Simulation summary

At the r2SCAN level, monoclinic Th₂Os₂Ge₂C (C2/m, #12) shows a density of states at the Fermi energy including spin-orbit interaction of 0.62 per eV per atom. At the r2SCAN level, tetragonal Fe₂NiAu (P4mm, #99) shows a density of states at the Fermi energy including spin-orbit interaction of 0.56 per eV per atom.